Simulation summary

[r²SCAN] amorphous In-Ga mixed oxide with a molar In-to-Ga ratio of 1:5, O atom (bonded to 1 In and 2 Ga; 2.60 Å from the defect) at an O vacancy (charge +2; the missing O was bonded to 2 In and 2 Ga; nearest metals Ga at 1.7 Å, Ga at 2.2 Å, In at 2.5 Å, In at 2.9 Å and Ga at 3.1 Å) (remark: such values missed their lab check; a learned potential made the glass; includes a lasting rearrangement of the glass): ¹⁷O C_Q = 5.78 MHz, EFG asymmetry parameter η = 0.62
[HSE06 on r2SCAN geometries] amorphous In-Ga mixed oxide with a molar In-to-Ga ratio of 2:1, O atom (bonded to 1 In and 2 Ga; 3.75 Å from the defect) at an O vacancy (charge 0; the missing O was bonded to 2 In and 1 Ga; nearest metals Ga at 1.6 Å, In at 1.9 Å, In at 2.6 Å, Ga at 3.1 Å and In at 3.6 Å) (remark: such values missed their lab check; a learned potential made the glass; the sign means little, as η is near 1): ¹⁷O C_Q = 4.60 MHz
[r²SCAN] amorphous Ga-Zn mixed oxide with a molar Ga-to-Zn ratio of 2:1, O atom (bonded to 1 Ga and 2 Zn; 3.73 Å from the defect) at an O vacancy (charge 0; the missing O was bonded to 2 Ga and 1 Zn; nearest metals Ga at 1.6 Å, Zn at 1.8 Å, Ga at 2.3 Å, Ga at 2.5 Å and Zn at 3.4 Å) (remark: such values missed their lab check; a learned potential made the glass): ¹⁷O C_Q = 4.09 MHz, EFG asymmetry parameter η = 0.52
[r²SCAN] amorphous In-Ga mixed oxide with a molar In-to-Ga ratio of 1:1, O atom (bonded to 3 In and 1 Ga; to 2 In and 1 Ga without the defect; 3.78 Å from the defect) at interstitial H (charge -1; as a hydroxyl; nearest metals Ga at 2.4 Å, In at 2.5 Å, In at 2.6 Å, Ga at 2.6 Å and Ga at 2.8 Å) (remark: such values missed their lab check; a learned potential made the glass; it may ionize in a larger cell; metals trap two of the electrons, and in HSE06 such forms are almost never as stable as charge +1; includes a lasting rearrangement of the glass): ¹⁷O C_Q = -3.40 MHz, EFG asymmetry parameter η = 0.71